Computed values

crystal & symmetry & theory & result \\
\hline
CsAc$_{3}$F$_{10}$ & Fm-3m & r2SCAN meta-GGA & one-dimensional r.m.s. amplitude of vibration of cesium atoms at 0 K 0.052 Å; one-dimensional r.m.s. amplitude of vibration of actinium atoms at 0 K 0.031 Å; one-dimensional r.m.s. amplitude of vibration of fluorine atoms at 0 K 0.073 Å \\
In$_{4}$GeS$_{3}$ & I4/mmm & r2SCAN meta-GGA & one-dimensional r.m.s. amplitude of vibration of indium atoms at 0 K 0.043 Å; one-dimensional r.m.s. amplitude of vibration of germanium atoms at 0 K 0.045 Å; one-dimensional r.m.s. amplitude of vibration of sulfur atoms at 0 K 0.058 Å \\
C$_{4}$H$_{14}$Al$_{2}$N$_{2}$O$_{10}$P$_{2}$ & P2$_{1}$/c & r²SCAN+rVV10 & one-dimensional r.m.s. amplitude of vibration of nitrogen atoms at 0 K 0.062 Å; one-dimensional r.m.s. amplitude of vibration of hydrogen atoms at 0 K 0.132 Å; one-dimensional r.m.s. amplitude of vibration of aluminum atoms at 0 K 0.045 Å; one-dimensional r.m.s. amplitude of vibration of carbon atoms at 0 K 0.068 Å; one-dimensional r.m.s. amplitude of vibration of phosphorus atoms at 0 K 0.042 Å; one-dimensional r.m.s. amplitude of vibration of oxygen atoms at 0 K 0.061 Å \\
Mn$_{2}$Sc$_{2}$O$_{7}$ & Fd-3m & r²SCAN+U & one-dimensional r.m.s. amplitude of vibration of manganese atoms at 0 K 0.033 Å; one-dimensional r.m.s. amplitude of vibration of scandium atoms at 0 K 0.050 Å; one-dimensional r.m.s. amplitude of vibration of oxygen atoms at 0 K 0.052 Å \\
K2FeF5 & Pnma & r²SCAN+U & one-dimensional r.m.s. amplitude of vibration of potassium atoms at 0 K 0.063 Å; one-dimensional r.m.s. amplitude of vibration of iron atoms at 0 K 0.042 Å; one-dimensional r.m.s. amplitude of vibration of fluorine atoms at 0 K 0.072 Å \\
Ni2CoTeO6 & R3 & r²SCAN+U & one-dimensional r.m.s. amplitude of vibration of nickel atoms at 0 K 0.038 Å; one-dimensional r.m.s. amplitude of vibration of cobalt atoms at 0 K 0.041 Å; one-dimensional r.m.s. amplitude of vibration of tellurium atoms at 0 K 0.027 Å; one-dimensional r.m.s. amplitude of vibration of oxygen atoms at 0 K 0.052 Å \\
tetragonal ZrOS & P4/nmm & r2SCAN meta-GGA & one-dimensional r.m.s. amplitude of vibration of zirconium atoms at 0 K 0.033 Å; one-dimensional r.m.s. amplitude of vibration of oxygen atoms at 0 K 0.050 Å; one-dimensional r.m.s. amplitude of vibration of sulfur atoms at 0 K 0.046 Å \\
HgAsP & R3m & r²SCAN+rVV10 & one-dimensional r.m.s. amplitude of vibration of mercury atoms at 0 K 0.058 Å; one-dimensional r.m.s. amplitude of vibration of arsenic atoms at 0 K 0.046 Å; one-dimensional r.m.s. amplitude of vibration of phosphorus atoms at 0 K 0.054 Å \\
MnGaTeO$_{6}$ & C2/c & r²SCAN+U & one-dimensional r.m.s. amplitude of vibration of manganese atoms at 0 K 0.038 Å; one-dimensional r.m.s. amplitude of vibration of gallium atoms at 0 K 0.037 Å; one-dimensional r.m.s. amplitude of vibration of tellurium atoms at 0 K 0.028 Å; one-dimensional r.m.s. amplitude of vibration of oxygen atoms at 0 K 0.052 Å \\
Rb$_{2}$NaRhH$_{6}$ & P-3m1 & r2SCAN meta-GGA & one-dimensional r.m.s. amplitude of vibration of rubidium atoms at 0 K 0.057 Å; one-dimensional r.m.s. amplitude of vibration of sodium atoms at 0 K 0.075 Å; one-dimensional r.m.s. amplitude of vibration of rhodium atoms at 0 K 0.044 Å; one-dimensional r.m.s. amplitude of vibration of hydrogen atoms at 0 K 0.147 Å \\
Cu$_{2}$HgGeTeSe$_{3}$ & Cm & r²SCAN+rVV10 & one-dimensional r.m.s. amplitude of vibration of copper atoms at 0 K 0.054 Å; one-dimensional r.m.s. amplitude of vibration of mercury atoms at 0 K 0.045 Å; one-dimensional r.m.s. amplitude of vibration of germanium atoms at 0 K 0.042 Å; one-dimensional r.m.s. amplitude of vibration of tellurium atoms at 0 K 0.040 Å; one-dimensional r.m.s. amplitude of vibration of selenium atoms at 0 K 0.044 Å \\
ordered Ba$_{3}$As$_{0.5}$P$_{1.5}$ & R3 & r²SCAN+rVV10 & one-dimensional r.m.s. amplitude of vibration of barium atoms at 0 K 0.046 Å; one-dimensional r.m.s. amplitude of vibration of arsenic atoms at 0 K 0.052 Å; one-dimensional r.m.s. amplitude of vibration of phosphorus atoms at 0 K 0.061 Å \\
Mg$_{14}$ZnFeO$_{16}$ & Pmmm & r²SCAN+U & one-dimensional r.m.s. amplitude of vibration of magnesium atoms at 0 K 0.047 Å; one-dimensional r.m.s. amplitude of vibration of zinc atoms at 0 K 0.039 Å; one-dimensional r.m.s. amplitude of vibration of iron atoms at 0 K 0.039 Å; one-dimensional r.m.s. amplitude of vibration of oxygen atoms at 0 K 0.051 Å \\
BaAl(BO3)F2 & P-62c & r2SCAN meta-GGA & one-dimensional r.m.s. amplitude of vibration of barium atoms at 0 K 0.038 Å; one-dimensional r.m.s. amplitude of vibration of aluminum atoms at 0 K 0.045 Å; one-dimensional r.m.s. amplitude of vibration of boron atoms at 0 K 0.053 Å; one-dimensional r.m.s. amplitude of vibration of oxygen atoms at 0 K 0.057 Å; one-dimensional r.m.s. amplitude of vibration of fluorine atoms at 0 K 0.065 Å \\
SrCuScSe$_{2}$S & Cmcm & r2SCAN meta-GGA & one-dimensional r.m.s. amplitude of vibration of strontium atoms at 0 K 0.045 Å; one-dimensional r.m.s. amplitude of vibration of copper atoms at 0 K 0.050 Å; one-dimensional r.m.s. amplitude of vibration of scandium atoms at 0 K 0.048 Å; one-dimensional r.m.s. amplitude of vibration of selenium atoms at 0 K 0.042 Å; one-dimensional r.m.s. amplitude of vibration of sulfur atoms at 0 K 0.049 Å \\
Ba$_{3}$Co(CN)$_{3}$ & P6$_{3}$/m & r2SCAN meta-GGA & one-dimensional r.m.s. amplitude of vibration of barium atoms at 0 K 0.040 Å; one-dimensional r.m.s. amplitude of vibration of cobalt atoms at 0 K 0.043 Å; one-dimensional r.m.s. amplitude of vibration of carbon atoms at 0 K 0.058 Å; one-dimensional r.m.s. amplitude of vibration of nitrogen atoms at 0 K 0.071 Å \\
CrSi2 & Fddd & r2SCAN meta-GGA & one-dimensional r.m.s. amplitude of vibration of chromium atoms at 0 K 0.034 Å; one-dimensional r.m.s. amplitude of vibration of silicon atoms at 0 K 0.044 Å \\
BiIrSe & P2$_{1}$3 & r2SCAN meta-GGA & one-dimensional r.m.s. amplitude of vibration of bismuth atoms at 0 K 0.028 Å; one-dimensional r.m.s. amplitude of vibration of iridium atoms at 0 K 0.027 Å; one-dimensional r.m.s. amplitude of vibration of selenium atoms at 0 K 0.035 Å \\
TeSe$_{2}$ & P2$_{1}$ & r²SCAN+rVV10 & one-dimensional r.m.s. amplitude of vibration of tellurium atoms at 0 K 0.045 Å; one-dimensional r.m.s. amplitude of vibration of selenium atoms at 0 K 0.051 Å \\
Sr$_{6}$YCr(BO$_{3}$)$_{6}$ & R-3 & r²SCAN+U & one-dimensional r.m.s. amplitude of vibration of strontium atoms at 0 K 0.040 Å; one-dimensional r.m.s. amplitude of vibration of yttrium atoms at 0 K 0.036 Å; one-dimensional r.m.s. amplitude of vibration of chromium atoms at 0 K 0.037 Å; one-dimensional r.m.s. amplitude of vibration of boron atoms at 0 K 0.052 Å; one-dimensional r.m.s. amplitude of vibration of oxygen atoms at 0 K 0.059 Å \\
TiFeAl2 & F-43m & r2SCAN meta-GGA & one-dimensional r.m.s. amplitude of vibration of titanium atoms at 0 K 0.042 Å; one-dimensional r.m.s. amplitude of vibration of iron atoms at 0 K 0.043 Å; one-dimensional r.m.s. amplitude of vibration of aluminum atoms at 0 K 0.050 Å \\
Sr$_{2}$Al$_{2}$SiO$_{7}$ & P2$_{1}$ & r2SCAN meta-GGA & one-dimensional r.m.s. amplitude of vibration of strontium atoms at 0 K 0.040 Å; one-dimensional r.m.s. amplitude of vibration of aluminum atoms at 0 K 0.043 Å; one-dimensional r.m.s. amplitude of vibration of silicon atoms at 0 K 0.041 Å; one-dimensional r.m.s. amplitude of vibration of oxygen atoms at 0 K 0.057 Å \\
Ag$_{3}$BO$_{3}$ (silver orthoborate) & R-3c & r2SCAN meta-GGA & one-dimensional r.m.s. amplitude of vibration of silver atoms at 0 K 0.048 Å; one-dimensional r.m.s. amplitude of vibration of boron atoms at 0 K 0.058 Å; one-dimensional r.m.s. amplitude of vibration of oxygen atoms at 0 K 0.069 Å \\
YAlWO6 & P-31c & r2SCAN meta-GGA & one-dimensional r.m.s. amplitude of vibration of yttrium atoms at 0 K 0.038 Å; one-dimensional r.m.s. amplitude of vibration of aluminum atoms at 0 K 0.044 Å; one-dimensional r.m.s. amplitude of vibration of tungsten atoms at 0 K 0.028 Å; one-dimensional r.m.s. amplitude of vibration of oxygen atoms at 0 K 0.053 Å \\